DFT results

According to r2SCAN, charge-compensated Gd/Ti co-doped polar orthorhombic ZrO2 (Pca2_1) with Gd on 6.25% and Ti on 3.12% of cation sites and vacancies on 1.56% of O sites (stress-free, Zr29Gd2TiO63 SQS supercell, one configuration) has a mean static dielectric constant at fixed strain of 29.4, a low-frequency dielectric constant along [100], the long axis, at constant strain of 22.5, a static relative permittivity εr along the b axis at constant strain of 29.2 and a static dielectric constant parallel to the polarization axis c at constant strain of 36.4.
At the transition-state theory on ωB97M(2)//PBE0-D3(BJ) level, the gas-phase reaction SiH2(NHtBu)2 → SiH2(NH2)(NHtBu) + Me2C=CH2 (remark: not checked against measurements) shows a log10 k_uni (s⁻¹) in the high-pressure limit at 200 °C of -20.7, a log10 k_uni (s⁻¹) in the high-pressure limit at 300 °C of -14.8 and a log10 k_uni (s⁻¹) in the high-pressure limit at 400 °C of -10.6.
At the RPBE//rev-vdW-DF2 level, the reaction RuCp2* + O* → Ru(Cp)* + cyclo[CH(O)CHCHCHCH]* on Ru(10-11) (remark: this method puts whole depositions too far uphill) shows a reaction energy E_rxn, non-interacting separate adsorbates of -1.19 eV.
According to HSE06, the As_O defect in normal spinel MgAl2O4 (Δμi = 0 for all elements, relative to the elemental phases) (remark: not checked against measurements) has a ΔHf (EF = E_VBM + Eg/2) of 10.22 eV, a q minimizing the formation energy E_f(q) at EF = Eg/2 above the VBM of 1 e, a defect formation energy of the +3 charge state for EF at the valence band edge of 1.44 eV, a defect formation energy of the +2 charge state for EF at the valence band edge of 4.00 eV, a defect formation energy of the +1 charge state for EF at the valence band edge of 6.63 eV and a defect formation energy of the 0 charge state for EF at the valence band edge of 10.23 eV.